First-principles data

formula	symmetry	system	functional	remark	result
LaOBr	-	slab cut parallel to the (101) plane, about 14 Å thick	HSEsol	-	calculated energy band gap 4.13 eV
CuY2Mg3	R-3m, no. 166	-	LDA	-	D(E) averaged from about 0.4 eV below to about 0.4 eV above E_F 0.949 states/eV per atom
TiCdTeO6	P312, no. 149	-	MACE-MPA-0+D3(BJ) (machine-learned potential)	-	Voigt–Reuss–Hill shear modulus 55.84 GPa; isotropic Young's modulus in the Voigt–Reuss–Hill (VRH) scheme 146.4 GPa; elastic constant C11 258.6 GPa; elastic constant C12 125.5 GPa; elastic constant C13 75.54 GPa; elastic constant C33 152.4 GPa
In2Sb4Se4Te5	Cm	sheet, 2 layers	rVV10	doubtful	electron affinity 5.07 eV
Ir6MnTi5	P2/m, no. 10	-	PBEsol	not the ground state	K_0 238 GPa
Cs2Lu2Bi2S	I4/mmm	neutral Cs vacancy, 35-atom cell, from the pure elements	r²SCAN	-	formation energy 1.81 eV
V3B2	P4/mbm	(101) surface, 9.2 Å film	BEEF-vdW	-	D(E) averaged from about 0.2 eV below to about 0.2 eV above E_F 0.597 states/eV per atom
Ni3C	R-3c	N substituting for C, 1 in 8	HSE06	-	D(E) averaged from about 0.4 eV below to about 0.4 eV above E_F 0.352 states/eV per atom
ZnPt2MgBa	I-4m2, no. 119	Pt-site Au (Au_Pt), 1 in 10	GAM	-	D(E) averaged from about 0.4 eV below to about 0.4 eV above E_F 0.369 states/eV per atom
Sc2Mn2CSi2	I4/mmm	(100) surface, 9.4 Å film	PBEsol	-	E_vac − E_F 4.01 eV
Pt6AuCu5	Immm	-	MACE-MPA-0 (machine-learned potential)	-	ΔE_f -0.09 eV per atom
L12 Ir3Ti	-	Ti-site Hf (Hf_Ti), 1 in 8	r²SCAN	-	D(E) averaged from about 0.4 eV below to about 0.4 eV above E_F 0.707 states/eV per atom